First-principles data

r2SCAN run on Ga₂Pt₄ScTa (P-6m2), at a pressure of 3 GPa finished: density of states within about 0.2 eV of the Fermi energy = 0.414 states/eV per atom
LDA run on AgS₄Sb₂ (R-3m) finished: density of states within about 0.2 eV of the Fermi energy = 0.442 states/eV per atom
r2SCAN run on Ba₅Cd (C2/m) finished: density of states within about 0.2 eV of the Fermi energy = 1.240 states/eV per atom, G_VRH = 6.64 GPa, Hill-averaged Young's modulus = 16.27 GPa, Poisson's ratio (Hill) = 0.225, polycrystalline P-wave velocity = 2.178 km/s, transverse acoustic velocity v_T in polycrystalline form = 1.298 km/s
AM05 run on Ca₄Pd₃PtZn₂ (C2) finished: density of states within about 0.2 eV of the Fermi energy = 0.403 states/eV per atom
PBEsol run on In₂La₆N (Fm-3m) finished: density of states within about 0.2 eV of the Fermi energy = 0.960 states/eV per atom
HISS run on As₂NiTi₆ (P-62m) finished: density of states within about 0.2 eV of the Fermi energy = 0.540 states/eV per atom
PBEsol run on Pt3S3TeSe2 (Cm), -0.8% biaxial strain in the (001) plane finished: density of states within about 0.2 eV of the Fermi energy = 0.198 states/eV per atom, E_strain = 1.315 meV atom⁻¹, mean in-plane normal stress in the tension-positive convention = -1.253 GPa
HSE06 run on B₄MgSi (P6/mmm) finished: density of states within about 0.2 eV of the Fermi energy = 0.121 states/eV per atom
HSE03 run on Au₂BaMg₂ (I4/mmm), +1.5% axial strain in the [001] direction finished: density of states within about 0.2 eV of the Fermi energy = 0.395 states/eV per atom
r2SCAN run on AuF₆KNaRb (F-43m) finished: density of states within about 0.2 eV of the Fermi energy = 0.921 states/eV per atom
r2SCAN run on Hf5Mn3 (P4/mmm) finished: density of states within about 0.2 eV of the Fermi energy = 1.043 states/eV per atom
optPBE-vdW run on TaTiVMo5 (I4mm) finished: density of states within about 0.2 eV of the Fermi energy = 0.702 states/eV per atom
PBEsol run on C₄SiTa₂Ti (P3m1) finished: density of states within about 0.2 eV of the Fermi energy = 0.456 states/eV per atom, G_VRH = 60.66 GPa, Hill-averaged Young's modulus = 165.3 GPa, C11 = 307.6 GPa, C12 = 136.2 GPa, C13 = 172.1 GPa
r2SCAN run on Pd₃Sc₂Si₄Zn (P-4m2), same cell size and shape as Y₂Pd₃ZnSi₄ finished: density of states within about 0.2 eV of the Fermi energy = 0.328 states/eV per atom
r2SCAN run on Cu₂Sb₂Th (P-3m1), ε_biax = +2.25% in the (0001) plane, all other strains zero finished: density of states within about 0.2 eV of the Fermi energy = 0.070 states/eV per atom, E_strain = 14.54 meV atom⁻¹, mean in-plane normal stress in the tension-positive convention = 4.333 GPa
r2SCAN run on orthorhombic BCr, shear strain of +1.5% between the [001] and [010] directions finished: density of states within about 0.2 eV of the Fermi energy = 0.604 states/eV per atom, average v_F = 3.608 10⁵ m/s, E_strain = 1.396 meV atom⁻¹, shear component of the stress tensor = 3.620 GPa